Computed values

[r²SCAN+rVV10] SiO2(101) (α-cristobalite, single SiOH: 4.9 nm⁻²), surface O atom (bonded to Si, and to Mo of the adsorbate; 0.2 Å below the adsorbate-free surface's top heavy atom) beside the adsorbed product of the step O-MoCl4* + H2O → O-MoCl3(OH)* + HCl (earlier: MoCl5 binds at O-H and loses Cl as HCl), surface concentration Γ = 0.61 nm⁻² (remark: the product may have lower forms): d(O–Si) = 1.67 Å, interatomic distance of the O-Mo bond (substrate to adsorbate) = 1.80 Å